| formula | case | functional | remark | result |
|---|---|---|---|---|
| pristine Ir(111) | C atom (in C4H10AlO; bonded to 3 H and C; one of 2 alike) of the adsorbed product of the step AlMe2(OiPr) → AlMe(OiPr)* + Me*, coverage = 0.98/nm2 | RPBE ΔSCF on r2SCAN+rVV10 geometries | not checked against measurements; the product may have lower forms | core-level C 1s binding-energy shift (relative to C bonded to 3 H and C in gaseous AlMe2(OiPr), after adding the adsorbate-free surface's work function) -0.66 eV |
| 4H-SiC | carbon–chlorine defect pair (C$_{\mathrm{Si}}$–Cl$_{\mathrm{C}}$), 4H polytype, charge +3, on the Si site with 4 C at 1.88 to 1.89 Å and the C site with 4 Si at 1.88 to 1.90 Å, atom: C with 3 C at 1.52 to 1.53 Å, part of the defect | r2SCAN ΔSCF | such values missed their lab check; less sure, as charge may have moved towards the hole | C 1s BE shift referenced to the mean over C sites in the pristine host 4.36 eV; screening contribution to the C 1s binding-energy shift vs. the carbon site average in the pristine crystal -0.71 eV |
| pristine Ru(0001) | C atom (in C6H18N3Si; bonded to 3 H and N; C-N 1.45 Å) of reacted SiH(NMe2)3 (split into C6H18N3Si (on Ru) and H (on Ru)), coverage = 0.99/nm2 | r2SCAN ΔSCF on r2SCAN+rVV10 geometries | not checked against measurements; other products may be lower; the hole is probably overscreened in this small cell | E$_{B}$(C 1s) + Φ(adsorbate-free surface) − E$_{B}$(C 1s, C bonded to 3 H and N in gas-phase SiH(NMe2)3) -0.55 eV |
| bare, unpassivated ($\bar{1}$11) surface of the monoclinic polymorph of ZrO$_{2}$ | C atom (in C3H9Si; bonded to 3 H and Si; one of 3 alike) of reacted SiMe3(OMe) (split into C3H9Si (on O) and CH3O (on Zr)), coverage = 0.75/nm2 | HSE06 ΔSCF on r2SCAN+rVV10 geometries | not checked against measurements; other products may be lower | C 1s core-level shift referenced to C with 3 H neighbours and one Si neighbour in SiMe3(OMe) vapour -0.22 eV |